Calculated properties

DFT-r2SCAN predicts that niobium on the silicon sublattice at a threading edge dislocation with b = 1/3⟨11-20⟩ in SiC (space group P6_3mc, No. 186) (4H polytype, b = 1/3⟨11-20⟩, line direction [0001], slip plane (1-100), lowest-energy core found, defect spacing 10.1 Å along the line) has a distance from Nb to its nearest atom (in the bulk, charge +1) of 2.02 Å and a Löwdin charge of Nb (in the bulk, charge +1) of 1.23 e.